DFT results

DFT-HSE06 predicts that Ag₃YbCl₆ in P1̄ has a calculated band-gap energy of 2.19 eV.
DFT-HSE06 gives CuLiK₂F₆ in Fm3̄m a calculated band-gap energy of 3.96 eV.
DFT-HSE06 predicts that Ac₂LiRbO₄ in Cmcm has a calculated band-gap energy of 4.33 eV.
DFT-HSE06 gives Cr₄InCuS₈ in R3m a calculated band-gap energy of 0.08 eV.
DFT-r2SCAN predicts that Re₄Si₇ in Cm has a calculated band-gap energy of 0.00 eV. In experiments on ReSi1.75 (alloy, triclinic, P1), the band gap is 0.12 eV (298 K, indirect, optical measurements).
DFT-HSE06 predicts that VRbCs₂Cl₆ in Fm3̄m has a calculated band-gap energy of 3.06 eV.
r2SCAN+U predicts that CsMnF4·2H2O in C2/c has a calculated band-gap energy of 2.32 eV.
DFT-HSE06 predicts that Yb(SeO3)F in P-1 has a calculated band-gap energy of 4.15 eV.
DFT-r2SCAN predicts that Nb₅Si₃P in P6₃/mcm has a calculated band-gap energy of 0.00 eV.
r2SCAN+rVV10 gives YLa₂CaTe₄ in P2/m a calculated band-gap energy of 0.00 eV.
DFT-HSE06 predicts that Np₃Ba₄LiO₁₂ in Im3̄m has a calculated band-gap energy of 3.06 eV.
DFT-r2SCAN gives ScCrB4 in Pbam a calculated band-gap energy of 0.00 eV.
DFT-HSE06 gives Rb2Ag2NpS4 in C2/m a calculated band-gap energy of 1.87 eV.
DFT-HSE06 predicts that Ba₅Sb₂O₂ in C2/m has a calculated band-gap energy of 1.58 eV.
r2SCAN+rVV10 predicts that Pd2SeBr2 in I41/amd has a calculated band-gap energy of 0.74 eV.
DFT-HSE06 gives Na₃Rh(NO₂)₆ (sodium hexanitrorhodate(III)) in R3̄m a calculated band-gap energy of 4.42 eV.